Computed values

monoclinic zirconium triselenide (space group No. 11) was studied in rev-vdW-DF2, where its median energy of the optical transitions equals 3.356 eV.